DFT results

HSE06 hybrid DFT gives Pb4SnSe3Te2 [R3m] (remark: doubtful: the cells may differ in a second way, such as a distortion that only some of them made, so their differences needn't come from the stated change) a calculated smallest direct gap of 0.743 eV.
LAK predicts that LiCu3 [Pm-3m] (+1.2% shear strain between [110] and [001]) (remark: doubtful) has a mean Fermi velocity of 7.883 10⁵ m/s.